## Cu2OSe (space group P3m1)
DFT (r2SCAN) results
remark: doubtful: it includes the strain energy of another functional's geometry
heat of formation: -0.2 eV/atom

## HfTaN (space group P31m)
DFT (PBEsol) results
density of states within about 0.2 eV of the Fermi energy: 0.394 states/eV per atom